Simulation summary

We ran DFT-r2SCAN on MgCuGa in P-62m and found that its average Bader volume of Mg is 5.8 Å³, its average Bader volume of Cu is 19.6 Å³ and its average Bader volume of Ga is 20.7 Å³.
We ran DFT-r2SCAN on Ta$_{6}$CoAl$_{2}$ in No. 189 and found that its formation energy from the elements is -0.20 eV per atom.
We ran DFT-r2SCAN on La$_{3}$MoC$_{3}$ in No. 63 and found that its modulus of rigidity (G) is 42.7 GPa, its Young's modulus (Y) is 111 GPa, its lateral contraction ratio ν is 0.30, its calculated density is 6.48 g/cm³, its bulk modulus −V(∂P/∂V) is 90.9 GPa and its universal elastic anisotropy index is 0.25.
When Rh$_{6}$Zn$_{5}$In in No. 71 is calculated with DFT-r2SCAN, the average Bader volume of Rh is 16.5 Å³, the average Bader volume of Zn is 10.7 Å³ and the average Bader volume of In is 13.5 Å³.
We ran r2SCAN+U+rVV10 on CdMnInBr$_{5}$ in No. 15 and found that its distance to the convex hull is 72 meV per atom and its calculated density is 4.46 g/cm³.
When CuMnBr$_{5}$ in No. 15 is calculated with r2SCAN+U+rVV10, the Cu 3d partial density of states at the Fermi level per eV per Cu atom is 0.040, the Mn 3d partial density of states at the Fermi level per eV per Mn atom is 0.48 and the Br 4p partial density of states at the Fermi level per eV per Br atom is 0.35.
When Tl$_{3}$CeY$_{2}$S$_{6}$ in No. 12 is calculated with r2SCAN+rVV10 shifted to the HSE06 gap, the calculated absorption onset relative to the band gap is 0.51 eV, the direct absorption edge (α = 10 μm⁻¹) is 4.97 eV, the α at 589 nm (direct transitions only) is 0.00 per μm and the maximum theoretical PV efficiency for a 0.5-micrometer-thick absorber (direct absorption only) is 3.9 %.
When LaMgCu$_{5}$ in No. 62 is calculated with DFT-r2SCAN, the DOS at E$_{F}$ is 0.41 per eV per atom.
When Zr2Ti2N3 in C2/m is calculated with DFT-r2SCAN, the electric field gradient (EFG) V$_{zz}$ at zirconium nuclei is -1.29 ×10²¹ V/m², the Zr-site field-gradient asymmetry parameter is 0.21, the Zr quadrupolar coupling constant C$_{Q}$ (absolute value) is 5.47 MHz, the highest nuclear quadrupole resonance frequency of zirconium is 1.63 MHz, the electric field gradient (EFG) V$_{zz}$ at titanium nuclei is -3.61 ×10²¹ V/m² and the Ti-site field-gradient asymmetry parameter is 0.46.
When Na$_{2}$Sb(SO$_{4}$)F$_{3}$ in No. 64 is calculated with DFT-r2SCAN, the electric field gradient (EFG) V$_{zz}$ at antimony nuclei is -31.9 ×10²¹ V/m², the Sb-site field-gradient asymmetry parameter is 0.29, the Sb quadrupolar coupling constant C$_{Q}$ (absolute value) is 419 MHz, the highest nuclear quadrupole resonance frequency of antimony is 124 MHz, the electric field gradient (EFG) V$_{zz}$ at sulfur nuclei is 1.09 ×10²¹ V/m² and the S-site field-gradient asymmetry parameter is 0.84.
When Cr$_{3}$Rh$_{4}$Ge in No. 139 is calculated with DFT-r2SCAN, the Cr–Rh nearest-neighbor distance is 2.61 Å and the Rh–Ge nearest-neighbor distance is 2.61 Å.
We ran DFT-r2SCAN on V$_{2}$CrZn in No. 123 and found that its DOS at E$_{F}$ is 0.26 per eV per atom.
When CsAgPuS$_{3}$ in No. 63 is calculated with r2SCAN+rVV10, the valence band effective density of states N$_{v}$ at room temperature is 6.5e+19 cm⁻³, the separation of the two highest valence bands in the VBM spin channel is 0.21 eV and the energy spacing ΔE between the α- and β-spin valence-band tops is 0.45 eV.
When MnPdCl6 in P-31m is calculated with r2SCAN+U+rVV10, the effective hole mass parallel to the ab plane is 26 m0.
We ran DFT-r2SCAN on HfNb in No. 74 and found that its DOS at E$_{F}$ is 1.36 per eV per atom.
When TaNb$_{4}$Cu$_{4}$Si$_{4}$ in No. 87 is calculated with DFT-r2SCAN, the cell volume per atom is 14.3 Å³/atom.